{"formula": "TiVN", "sg": "P3m1", "case": "(11-20) surface, 5.8 Å film", "xc": "optB88-vdW", "remark": "doubtful: it includes the strain energy of another functional's geometry", "surface energy γ [J/m2]": 3.1}
{"formula": "hexagonal La2PtSe", "sg": "P6_3/mmc", "case": "(11-20) surface plane, 10.3 Å film", "xc": "vdW-DF2", "remark": "doubtful: it includes the strain energy of another functional's geometry", "surface energy γ [J/m2]": 0.9}
{"formula": "hexagonal HfTe", "sg": "P-6m2", "case": "(11-20) surface plane, 9.2 Å film", "xc": "HSEsol", "remark": "doubtful: it includes the strain energy of another functional's geometry", "surface energy γ [J/m2]": 1.3}
{"formula": "ScMo2Al4", "sg": "I4/mmm", "case": "(101) surface, 8.2 Å film", "xc": "PET-OMAD-S (machine-learned potential)", "surface energy γ [J/m2]": 1.9}
{"formula": "Pt3AgGa2", "sg": "P4/mmm", "case": "(110) surface, 8.1 Å film", "xc": "PET-MAD-S 1.6 (machine-learned potential)", "surface energy γ [J/m2]": 1.2}
{"formula": "orthorhombic YBO2Se", "sg": "Cmc2_1", "case": "(100) surface plane, 8.4 Å film", "xc": "r2SCAN", "surface energy γ [J/m2]": 0.5}
{"formula": "orthorhombic UPb2", "sg": "Cmmm", "case": "(100) surface plane, 4.5 Å film", "xc": "PBEsol+SOC", "surface energy γ [J/m2]": 0.8}
{"formula": "tetragonal AlZrTaO6", "sg": "P4_2nm", "case": "(100) surface plane, 4.7 Å film", "xc": "MACE-MPA-0 (machine-learned potential)", "surface energy γ [J/m2]": 0.9}